Computed values

The (100) facet of La3Co2Si2N3 (space group #139) (7.5 Å film) was studied in hybrid DFT (HSE06), where its work function equals 2.73 eV. Within DFT (LDA), the (0001) facet of Li2ZnSi (space group #194) (8.1 Å film) is found to have a work function of 2.13 eV. Within r²SCAN+rVV10, the (001) facet of V7Mo2 (space group #12) (8.5 Å film) is found to have a work function of 3.82 eV. The (100) facet of SrRhBi (space group #11) (10.9 Å film) was studied in WC, where its work function equals 2.64 eV. Within WC+SOC, the (11-20) surface of HfTe (space group P-6m2) (9.2 Å film) is found to have a work function of 3.73 eV. Within TM, a (110) film of Mg4AgIn5 (about 9 Å thick) is found to have a work function of 4.02 eV. Within r²SCAN+rVV10, the (100) surface of CaZn3Ge2 (space group C2/m) (14.4 Å film) is found to have a work function of 4.32 eV. The (110) facet of MnRuCoGa (space group #216) (8.2 Å film) was studied in DFT (PBEsol), where its work function equals 4.75 eV. Within hybrid DFT (HSE06), the (110) facet of V3Cr (space group #123) (4.1 Å film) is found to have a work function of 4.73 eV. Within DFT (PBEsol), the (311) facet of L12 FePd3 (4.6 Å film) is found to have a work function of 4.90 eV. Within r²SCAN+SOC, the (110) surface of MgPtAgGa (space group F-43m) (8.9 Å film) is found to have a work function of 4.44 eV. The (0001) surface of Zn2Al3 (space group P-3m1) (11.5 Å film) was studied in hybrid DFT (HSE06), where its work function equals 3.90 eV.